DFT results

Task: estimate the DD-PBE0 on HSE06 geometries result for a complex of Be replacing Si and Ti replacing Si (Be_Si–Ti_Si) in 4H-carborundum (4H, charge state 0, S = 1, Si(h) and Si(k) sites, approx. Cs symmetry).
Answer: spin population summed over all Be atoms 0.11 electrons, spin population summed over all C atoms 1.70 electrons, spin population summed over all Si atoms 0.09 electrons and spin population summed over all Ti atoms 0.10 electrons

Q: What does PBEsol on HSE06 geometries give for a complex of Be replacing Ga and Hf replacing Ga (Be_Ga–Hf_Ga) in monoclinic gallium sesquioxide (charge state +1, total spin 1/2, Ga sites with CN = 4 (avg. Ga–O 1.84 Å) and CN = 6 (avg. 2.00 Å), point group ≈ C1)?
A: The spin population summed over all Be atoms is -0.01 electrons, the spin population summed over all Ga atoms is -0.01 electrons, the spin population summed over all Hf atoms is 0.00 electrons and the spin population summed over all O atoms is 1.02 electrons.